Compound; System; Functional; Remark; log₁₀ of the net reaction rate per surface site (s⁻¹) at 150 °C, side reactions ignored; log₁₀ of the net reaction rate per surface site (s⁻¹) at 250 °C, side reactions ignored; log₁₀ of the net reaction rate per surface site (s⁻¹) at 350 °C, side reactions ignored
amorphous SiO2 with 4.1 OH per nm²; "reaction O-[C4H12NSi]* + Ru(EtCp)(dmpd) → O-Ru(EtCp)* + [C4H12NSi]dmpd (Ru(EtCp)(dmpd) = (2,4-dimethylpentadienyl)(ethylcyclopentadienyl)ruthenium) at a full inhibitor layer of bis(dimethylamino)dimethylsilane (bound by SiMe2(NMe2)2 + H* → SiC4H12N* + C2H7N; 2.1 per nm²), less one molecule per cell,, 1.45 nm² cell, gas at 10 Pa"; transition-state theory on optB88-vdW//r²SCAN+rVV10; "not checked against measurements; from a constrained structure, not a true saddle; one patch of a glass that a learned potential made; the final products' energy is unknown; the reference layer relaxed to a lower form; the slab has a lower form; with estimated vibrations"; -31.7; -26.0; -22.1